DFT results

r2SCAN meta-GGA predicts that Sr4RhTaO8 [Cmmm] has a VB1–VB2 splitting of 0.03 eV. r2SCAN meta-GGA predicts that monoclinic Li2HoBiS4 [#10] has a VB1–VB2 splitting of 0.95 eV. r²SCAN+rVV10 predicts that monoclinic Na2C6O6S2Cl4·2H2O [#14] has a VB1–VB2 splitting of 0.35 eV. r²SCAN+rVV10 predicts that monoclinic NaCa2LaSe4 [#10] has a VB1–VB2 splitting of 0.00 eV. r²SCAN+rVV10 gives hexagonal Cs4Li2BiSb [#187] a VB1–VB2 splitting of 0.00 eV. r2SCAN meta-GGA predicts that CuBe2GaS4 [I-42m] has a VB1–VB2 splitting of 0.00 eV. r2SCAN meta-GGA gives orthorhombic Y4Ga2O9 [#60] a VB1–VB2 splitting of 0.00 eV. r2SCAN meta-GGA predicts that Pt2AuS4 [P2/m] has a VB1–VB2 splitting of 0.36 eV.